EAM (force field) run on Ta₄Co₇Cu (C2/m) finished: Hill shear modulus = 69.56 GPa, Young's modulus (Voigt–Reuss–Hill average) = 185.7 GPa, Poisson's ratio (Hill) = 0.335, polycrystalline longitudinal sound velocity = 4.692 km s⁻¹, aggregate shear-wave velocity VS = 2.339 km s⁻¹, θD from the mean sound velocity = 331.8 K
LDA run on Co₂Ag₂AlAs (P3m1) (remark: doubtful) finished: magnetic moment = 0.00 μB per atom
LDA run on MnSbSe₂I (C2/m), nonmagnetic calculation finished: energy referenced to the solution from a ferromagnetic initial guess = 822.9 meV per Mn atom
PBE+D3(BJ) run on Bi5SbS6 (P3m1) finished: mean atomic volume = 26.4 Å^3/atom
r²SCAN run on In₄GaAlN₆ (Cm) finished: minimum first-shell distance around Ga = 1.949 Å, longest Ga bond length in the first coordination shell = 1.970 Å
PBE run on Ge6SSe2Te3 (C2/m), at 3 GPa finished: mean atomic volume = 23.2 Å^3/atom
PBEsol run on GdScSi₄ (I4̄m2), using the GdYSi₄ cell parameters finished: computed bandgap energy = 0.00 eV
PBEsol run on CaF2-type NiSi₂, at a pressure of 16 GPa finished: lowest ω_opt(Γ) (< 0 if imaginary) = 364.4 1/cm
PBE run on PdNi₃In₂ (P6̄m2), (0001)-plane biaxial strain: -1% finished: computed bandgap energy = 0.00 eV
LDA run on LiVNBr (P6̄m2) finished: magnetic moment = 0.09 μB per atom
WC run on Ge₄SSe₂Te (Pmm2) finished: computed bandgap energy = 0.00 eV
PET-MAD-S 1.6 (machine-learned potential) run on vacancy-ordered double perovskite Cs₂TeCl₆ (Fm3̄m), uniaxially strained by -2.4% along [110] finished: E_strained − E_unstrained = 1.176 meV per atom, axial stress under uniaxial loading (tensile positive) = -0.506 GPa
HSEsol run on HfZrO₄ (Pc) finished: computed bandgap energy = 5.30 eV
HSE06 run on SnCdO₂ (P4mm) finished: computed bandgap energy = 1.16 eV
PBE run on La₂ScInO₆ (P4/mmm) finished: mass per unit volume = 6.311 g/cc, mean nearest-neighbour (NN) spacing = 2.217 Å, a = 5.829 Å, length of lattice vector c = 4.132 Å, avg. NN distance at the In site (6 neighbors) = 2.084 Å
PBE run on Y₂ScInN₄ (C2/m), (100)-plane biaxial strain: +1% finished: static εr = 61.2